Calculated properties

O penetration TS at Al3Ta(110) (Al-terminated), 1.4 O atoms per nm², between the lowest-energy site up to 2.15 Å below the surface and the lowest-energy site 2.15–5 Å below it / rev-vdW-DF2 / vibrational wavenumber of O in the frozen host (lower of two modes normal to the path) 378 cm^-1 / ν⊥(O) (higher of two modes perpendicular to the path, fixed host) 463 cm^-1
an extra O atom in amorphous Ta50Si20N30, in one cell, at the most stable site, with nearby atoms Ta 2.09, Ta 2.11, Ta 2.15, Ta 2.20 Å away / DFT (r2SCAN) (remark: a most stable site has a host atom moved to another place, and a lower one may have been missed; a learned potential made the glass) / wavenumber of the lowest of three localised oxygen modes in a rigid host 390 cm^-1 / second-highest of the three vibrational frequencies of O in the frozen host 417 cm^-1 / oxygen vibrational wavenumber in the fixed host (highest of three modes) 541 cm^-1
O_i beneath the ferromagnetic Ni(111) surface, weakest-bound O at 4.2 atoms/nm² (2/cell), most stable subsurface site at depth ≤ 2.15 Å, others still adsorbed / rev-vdW-DF2 / wavenumber ν̃ of the lowest of three localised oxygen vibrations in a static lattice 332 cm^-1 / O vibrational frequency (second highest of three modes, frozen lattice) 461 cm^-1 / ν_max(O) (highest of 3 modes, fixed host) 466 cm^-1
interstitial O in the Rh(100) subsurface, O areal density 1.7 nm⁻², energetically preferred site between 2.15 and 4.3 Å deep / rev-vdW-DF2 / wavenumber ν̃ of the lowest of three localised oxygen vibrations in a static lattice 563 cm^-1 / O vibrational frequency (second highest of three modes, frozen lattice) 580 cm^-1 / ν_max(O) (highest of 3 modes, fixed host) 591 cm^-1
subsurface interstitial O under the Ru/Si-terminated CsCl-type RuSi(110) surface, the most weakly bound atom of an adsorbed layer of 9.6 O atoms/nm² (7 per cell), with the others left on the surface, most stable site 2.15 to 4.3 Å deep / rev-vdW-DF2 (remark: the layer reconstructs the surface, and other reconstructions may be lower; a whole plane shifted sideways, so it may depend on the slab's size) / wavenumber ν̃ of the lowest of three localised oxygen vibrations in a static lattice 423 cm^-1 / O vibrational frequency (second highest of three modes, frozen lattice) 537 cm^-1 / ν_max(O) (highest of 3 modes, fixed host) 545 cm^-1
interstitial O in the Ru(10-11) subsurface, weakest-bound O at 4.5 atoms/nm² (3/cell), most stable subsurface site at depth ≤ 2.15 Å, others still adsorbed / rev-vdW-DF2 / wavenumber ν̃ of the lowest of three localised oxygen vibrations in a static lattice 483 cm^-1 / O vibrational frequency (second highest of three modes, frozen lattice) 572 cm^-1 / ν_max(O) (highest of 3 modes, fixed host) 691 cm^-1